* orthorhombic nickel monosilicide (Pnma), +1.2% uniaxial strain along [001]: PBEsol mean density of states in a window of roughly ±0.2 eV centred on E_F 0.302 states/eV per atom
* rhombohedral copper antimony ditelluride (R-3m): WC mean density of states in a window of roughly ±0.2 eV centred on E_F 0.337 states/eV per atom, average Fermi velocity 8.395 10⁵ m/s
* orthorhombic Ge2 La1 Lu1 Mg1 (Cmmm): r2SCAN mean density of states in a window of roughly ±0.2 eV centred on E_F 0.250 states/eV per atom
* orthorhombic Ga3 N4 Sb1 (Amm2): PBE mean density of states in a window of roughly ±0.2 eV centred on E_F 0.236 states/eV per atom
* monoclinic Cr1 Fe1 Si2 (P2_1), +3% uniaxial strain along [100]: rSCAN mean density of states in a window of roughly ±0.2 eV centred on E_F 0.597 states/eV per atom, spin polarization P close to the Fermi level -49.40 %, maximum spin magnetic moment on a single atom 1.096 Bohr magnetons
* CaAuGe (P-62m): r2SCAN (remark: doubtful) mean density of states in a window of roughly ±0.2 eV centred on E_F 0.452 states/eV per atom
* monoclinic Ag1 In1 (C2/m), -3.6% biaxial strain in the (001) plane: PBEsol mean density of states in a window of roughly ±0.2 eV centred on E_F 0.289 states/eV per atom, average Fermi velocity 12.43 10⁵ m/s, ΔE vs. the undeformed cell 22.14 meV atom⁻¹, ⟨σ_∥⟩ (tension positive) -5.017 GPa
* tetragonal N5 V1 W4 (I4/m), at 1.5 GPa: PBEsol (remark: doubtful) mean density of states in a window of roughly ±0.2 eV centred on E_F 0.540 states/eV per atom, maximum spin magnetic moment on a single atom 1.727 Bohr magnetons